Computed values

We ran r2SCAN on BaIr$_{2}$Ge$_{2}$ (#139) and found that its zz component of the Ir electric-field-gradient tensor in its principal axis system is 10.6 ×10²¹ V/m² and its EFG asymmetry parameter η at the Ir site is 0.00.
We ran r2SCAN on KLiCuF$_{6}$ (#12) and found that its electron effective mass for density of states calculations is 9.8 m₀, its conduction band effective density of states N$_{c}$ at 300 K is 7.7e+20 cm^-3, its energy distance to the next-lowest conduction band with the same spin orientation is 0.11 eV, its effective mass of holes is 31 m₀, its m*$_{DOS}$,h is 20 m₀ and its valence-band effective DOS at 300 K is 2.3e+21 cm^-3.